crystal & space group & case & theory & remark & result \\
\hline
AlNiCu & P4mm & - & r2SCAN & - & DOS within ~0.2 eV of E$_{F}$ 0.481 states/eV per atom \\
Mo$_{4}$Ni$_{3}$ & P6/mmm, hexagonal & - & r2SCAN & - & DOS within ~0.2 eV of E$_{F}$ 1.093 states/eV per atom \\
Ti$_{2}$VC & P6$_{3}$/mmc, hexagonal & - & HSE06 & - & DOS within ~0.2 eV of E$_{F}$ 0.710 states/eV per atom \\
ordered Hf$_{0.5}$Ti$_{0.5}$Al$_{3}$ & P4/mmm, tetragonal & - & vdW-DF3-opt1 & - & DOS within ~0.2 eV of E$_{F}$ 0.550 states/eV per atom \\
Y$_{3}$CuAl$_{3}$Ge$_{2}$ & P$\bar{6}$2m, hexagonal & - & PBEsol & - & DOS within ~0.2 eV of E$_{F}$ 0.446 states/eV per atom; VRH shear modulus G 59.02 GPa; Hill-averaged Young's modulus 145.3 GPa; second-order elastic constant C$_{11}$ 146.0 GPa; second-order elastic constant C$_{12}$ 58.23 GPa; second-order elastic constant C$_{13}$ 58.74 GPa \\
Ti2FeIr2PdAl2 & P-4m2 & -1% biaxial strain in the (001) plane & MN15-L & - & DOS within ~0.2 eV of E$_{F}$ 0.456 states/eV per atom; spin polarization ratio near the Fermi energy 3.72 %; largest local magnetic moment (spin contribution) 2.346 μ_B \\
W$_{2}$MoGeC$_{4}$ & P3m1, trigonal & +1% (11$\bar{2}$0) biaxial strain, out-of-plane dimension fixed & r2SCAN & - & DOS within ~0.2 eV of E$_{F}$ 0.492 states/eV per atom; strain energy E$_{s}$ 4.117 meV atom⁻¹; mean biaxial stress (tension positive) 5.098 GPa \\
TiIr2Ga & I4/mmm & - & HSE12s & - & DOS within ~0.2 eV of E$_{F}$ 0.195 states/eV per atom; mean Fermi velocity ⟨v$_{F}$⟩ 9.119 10⁵ m/s \\
Ir$_{2}$ZnGa & Fm$\bar{3}$m, cubic & - & r2SCAN & - & DOS within ~0.2 eV of E$_{F}$ 0.223 states/eV per atom; mean Fermi velocity ⟨v$_{F}$⟩ 10.54 10⁵ m/s; direction-averaged Drude plasma frequency 6.971 eV; mean ρ$_{0}$ × λ over crystal directions 11.00 10⁻¹⁶ Ω m² \\
hcp aluminium & - & under uniaxial strain of +1.6% in the [0001] direction, other dimensions fixed & GW (G₀W₀@PBEsol) & doubtful: the k-mesh, or the interpolation on it, may be too coarse & DOS within ~0.2 eV of E$_{F}$ 0.419 states/eV per atom \\
Sc$_{2}$S & P4/nmm, tetragonal & -0.75% biaxial strain parallel to (100) & optB88-vdW & - & DOS within ~0.2 eV of E$_{F}$ 0.783 states/eV per atom \\
TiZn$_{2}$ & P$\bar{6}$2m, hexagonal & - & r2SCAN+SOC & doubtful: the average over energy may be far from the value at the Fermi level itself, and can even change the other way & DOS within ~0.2 eV of E$_{F}$ 0.486 states/eV per atom \\
CaNi4GeP2 & P4/mmm & - & LDA & - & DOS within ~0.2 eV of E$_{F}$ 0.607 states/eV per atom \\
CdSnAsSb & R3m, rhombohedral & +1.5% uniaxial strain parallel to [0001] & rSCAN & - & DOS within ~0.2 eV of E$_{F}$ 0.046 states/eV per atom; strain energy E$_{s}$ 1.314 meV atom⁻¹; axial stress under uniaxial loading (tensile positive) 0.975 GPa \\
ScHfTi$_{2}$P$_{2}$ & I4mm, tetragonal & - & HSEsol & - & DOS within ~0.2 eV of E$_{F}$ 0.458 states/eV per atom \\
ordered Ga$_{1.5}$Al$_{0.5}$NSb & Cmm2, orthorhombic & in the unit cell of Ga$_{3}$AlN$_{2}$As$_{2}$ & LDA & - & DOS within ~0.2 eV of E$_{F}$ 0.329 states/eV per atom \\